First-principles data

RPBE ΔSCF on r2SCAN+rVV10 geometries predicts that a surface Pd atom (bonded to 9 Pd, and to Si of the adsorbate; level with the adsorbate-free surface's top heavy atom) beside reacted SiH4 (split into SiH (on Pd) and 3 × H (on Pd)) on clean Pd(111) surface (at a coverage of 0.95/nm²) (remark: its lab check passed, but had no case like this; other products may be lower) has a core-level Pd 3d5/2 binding energy (from the Fermi level, calibrated to one measured line) of 335.84 eV and a core-level Pd 3d5/2 binding-energy shift (relative to the substrate's own line) of 0.75 eV.